Simulation summary

Within HSE06, PtCd<sub>6</sub>O<sub>8</sub> in Fm-3m, cubic is found to have a computed min. direct gap of 1.14 eV and a computed E<sub>g</sub> (with SOC) of 0.96 eV.
ordered Mg<sub>0.5</sub>Cd<sub>0.5</sub>Te in P-4m2, tetragonal was studied in HSE06, where its computed min. direct gap equals 2.37 eV.
AlGaTe<sub>3</sub> in Cc, monoclinic was studied in HSE06, where its computed min. direct gap equals 1.83 eV.
Within HSE06, YLa<sub>3</sub>O<sub>6</sub> in Ia-3, cubic is found to have a computed min. direct gap of 4.80 eV, a crystallographic density D<sub>x</sub> of 5.75 g cm⁻³ and an energy relative to competing phases of 21 meV/atom.
Sm2(CN2)3 in C2/m was studied in HSE06 (remark: 4f levels left out), where its computed min. direct gap equals 3.70 eV.
Within HSE06, H<sub>6</sub>O<sub>2</sub>TiF<sub>6</sub> in P4<sub>1</sub>2<sub>1</sub>2, tetragonal is found to have a computed min. direct gap of 7.14 eV.
Within HSE06, NbTiBiO<sub>6</sub> in Pna2<sub>1</sub>, orthorhombic is found to have a computed min. direct gap of 3.71 eV and a computed E<sub>g</sub> (with SOC) of 3.57 eV.
Al2Si2O7 in C2/c was studied in HSE06, where its computed min. direct gap equals 7.19 eV.
Zr<sub>2</sub>Sc<sub>2</sub>O<sub>7</sub> in Fd-3m, cubic was studied in HSE06, where its computed min. direct gap equals 3.36 eV.
NASICON-type NaTi<sub>2</sub>As<sub>3</sub>O<sub>12</sub> was studied in HSE06, where its computed min. direct gap equals 4.41 eV, its crystallographic density D<sub>x</sub> equals 3.52 g cm⁻³ and its energy relative to competing phases equals -24 meV/atom.
Within r²SCAN+rVV10, ZrHf<sub>2</sub>N<sub>4</sub> in Pnma, orthorhombic is found to have a computed min. direct gap of 0.08 eV.
Al<sub>2</sub>BeSiN<sub>4</sub> in Pc, monoclinic was studied in HSE06, where its computed min. direct gap equals 6.55 eV, its crystallographic density D<sub>x</sub> equals 3.28 g cm⁻³ and its energy relative to competing phases equals 19 meV/atom.
Within HSE06, In2TiO5 in Pnma is found to have a computed min. direct gap of 3.71 eV and a computed E<sub>g</sub> (with SOC) of 3.69 eV.
CuZn2InSe4 in I-42m was studied in HSE06, where its computed min. direct gap equals 1.44 eV and its computed E<sub>g</sub> (with SOC) equals 1.34 eV.
EuIr2P2 in P3221 was studied in HSE06, where its computed min. direct gap equals 0.70 eV.
Within HSE06, SnKAs in P6<sub>3</sub>mc, hexagonal is found to have a computed min. direct gap of 0.92 eV.